ScAl₃ (#221), dissolved Fe, rich limits set by the pure elements or spontaneous vacancies, ignoring other compounds by DFT (r2SCAN) (remark: this method missed its lab check) -> Q (V_Al mechanism, equilibrium, Al-rich, from the most stable site) 3.02 eV, Q (V_Al mechanism, equilibrium, Sc-rich, from the most stable site) 2.37 eV
Al₂Cu (#140), dissolved Au, rich limits set by the pure elements or spontaneous vacancies, ignoring other compounds by PBEsol on r²SCAN geometries (remark: the same calculation in r2SCAN missed its lab check; this route is in doubt) -> Q (V_Al mechanism, equilibrium, Cu-rich, from the most stable site) 1.61 eV, Q (V_Al mechanism, equilibrium, Al-rich, from the most stable site) 2.59 eV